DFT results

With r²SCAN ΔSCF, we obtain for F on O's site next to Zr on Y's site in cubic Y2O3 (Ia-3) (charge -2, on the Y site with 6 O at 2.25 to 2.33 Å, atom: Zr with 5 O at 2.09 to 2.86 Å, part of the defect) (remark: such values missed their lab check, which had only other elements; the ground state's spin is unsure) an initial-state term of ΔE_B(Zr 3d) (reference: Zr on the Y site, defect charge +1) of -1.86 eV. With r²SCAN ΔSCF, we obtain for Te_O in m-zirconium oxide (charge +2, on the O site with 3 Zr at 2.05 to 2.16 Å, atom: Zr with 6 O at 2.03 to 2.29 Å and 1 Te at 2.63 Å, 2.5 Å from the defect) (remark: such values missed their lab check, which had only other elements) an initial-state contribution to the Zr 3d core-level shift relative to the perfect crystal of 0.10 eV. With r²SCAN ΔSCF, we obtain for the Hf_Al–Zr_Al pair in alpha-aluminium oxide (R-3c) (charge 0, atom: Zr with 6 O at 2.08 to 2.19 Å and 1 Hf at 2.60 Å, part of the defect) (remark: such values missed their lab check, which had only other elements) an initial-state term of ΔE_B(Zr 3d) (reference: Zr on the Al site, defect charge +1) of -2.98 eV.